AuNaTe (space group #194), uniaxial [0001] strain of +0.5% by GGA-PBE => energy relative to the unstrained cell 0.006 meV/atom, uniaxial stress, positive in tension 0.117 GPa
orthorhombic LaO4Ta, (001)-plane biaxial strain: +3.6% by GGA-PBEsol => energy relative to the unstrained cell 23.89 meV/atom, mean in-plane stress, positive in tension 7.982 GPa
α-quartz O2Si (space group #154), +2% axial strain along [11-20] at fixed cross-section by PET-MAD-S 1.6 (machine-learned potential) => energy relative to the unstrained cell 1.394 meV/atom, uniaxial stress, positive in tension 1.791 GPa
InGaTe2 (space group P-6m2), +0.8% biaxial strain in the (0001) plane by PET-OMAD-S+D3(BJ) (machine-learned potential) => energy relative to the unstrained cell 0.953 meV/atom, mean in-plane stress, positive in tension 0.611 GPa
Br2Cl2NaSb (space group #6), (100)-plane biaxial strain: +1% by PET-MAD-S 1.6+D3(BJ) (machine-learned potential) => energy relative to the unstrained cell 0.673 meV/atom, mean in-plane stress, positive in tension 0.351 GPa
PtCd2Zn (space group P4/mmm), -2% uniaxial strain along [001] by SevenNet-l3i5 (machine-learned potential) => energy relative to the unstrained cell 2.053 meV/atom, uniaxial stress, positive in tension -1.922 GPa
GeSi2N4 (space group Cc), +0.8% uniaxial strain along [100] by GFN1-xTB (tight binding) => energy relative to the unstrained cell 0.365 meV/atom, uniaxial stress, positive in tension 1.343 GPa
CdI2, two-dimensional crystal, strained +1.6% along both in-plane axes by PBE+D3 => energy relative to the unstrained cell 3.061 meV/atom, mean in-plane stress, positive in tension 0.570 N/m
NW (space group #194), (0001)-plane biaxial strain: +1.5% by PET-OMat-S (machine-learned potential) => energy relative to the unstrained cell 10.88 meV/atom, mean in-plane stress, positive in tension 10.99 GPa
ordered In1.5Ga0.5O3 (space group #146), (0001)-plane biaxial strain: -1% by PET-OMat-S (machine-learned potential) => energy relative to the unstrained cell 2.477 meV/atom, mean in-plane stress, positive in tension -3.251 GPa
ordered WGe0.5Si1.5 (space group #12), uniaxial [100] strain of +1.5% by SevenNet-0 (machine-learned potential) => energy relative to the unstrained cell 1.661 meV/atom, uniaxial stress, positive in tension 2.535 GPa
ordered Rb0.5K0.5LaTe2 (space group #12), uniaxial [001] strain of +1.5% by GGA-PBE => energy relative to the unstrained cell 0.988 meV/atom, uniaxial stress, positive in tension 0.534 GPa
C2SiTi (space group #186), +3% axial strain along [0001] at fixed cross-section by PET-OMat-S (machine-learned potential) => energy relative to the unstrained cell 11.30 meV/atom, uniaxial stress, positive in tension 9.768 GPa
HfZrSi2O8 (space group I-4m2), +2.4% uniaxial strain along [100], other dimensions held by GGA-PBEsol => energy relative to the unstrained cell 7.815 meV/atom, uniaxial stress, positive in tension 9.278 GPa
ordered Hf0.5Zr0.25Ti0.25O2 (space group #3), (001)-plane biaxial strain: +1% by PET-MAD-S 1.6 (machine-learned potential) => energy relative to the unstrained cell 2.173 meV/atom, mean in-plane stress, positive in tension 2.630 GPa
In6Se7 (space group #11), (001)-plane biaxial strain: +2.4% by PET-OMAD-S (machine-learned potential) => energy relative to the unstrained cell 5.767 meV/atom, mean in-plane stress, positive in tension 1.448 GPa
ordered Sn0.25Ge0.75Te (space group #12), uniaxial [001] strain of +1.6% by GGA-PBEsol => energy relative to the unstrained cell 1.363 meV/atom, uniaxial stress, positive in tension 0.908 GPa
MoN2Ti3 (space group #44), (100)-plane biaxial strain: -1% by MACE-MPA-0 (machine-learned potential) => energy relative to the unstrained cell 2.348 meV/atom, mean in-plane stress, positive in tension -3.064 GPa
N3Ti2Zr (space group #164), under biaxial strain of +3% in the (0001) plane, other dimensions fixed by PET-MAD-S 1.6 (machine-learned potential) => energy relative to the unstrained cell 29.05 meV/atom, mean in-plane stress, positive in tension 14.32 GPa
La2Pd3Pt3 (space group #115), (100)-plane biaxial strain: +1% by PET-OMAD-S (machine-learned potential) => energy relative to the unstrained cell -4.018 meV/atom, mean in-plane stress, positive in tension -1.650 GPa
LiI (space group P63mc), +1.2% biaxial strain in the (0001) plane by GGA-PBE => energy relative to the unstrained cell 0.657 meV/atom, mean in-plane stress, positive in tension 0.292 GPa
beta-N4Si3, (10-10)-plane biaxial strain: +1% by SevenNet-0+D3(BJ) (machine-learned potential) => energy relative to the unstrained cell 2.907 meV/atom, mean in-plane stress, positive in tension 4.402 GPa
ordered NbAs0.5P0.5 (space group #8), uniaxial [100] strain of -1% by GGA-PBE => energy relative to the unstrained cell 0.908 meV/atom, uniaxial stress, positive in tension -1.580 GPa
cubic CdCl3Cs, (001)-plane biaxial strain: +2% by GGA-PBEsol => energy relative to the unstrained cell 4.215 meV/atom, mean in-plane stress, positive in tension 1.276 GPa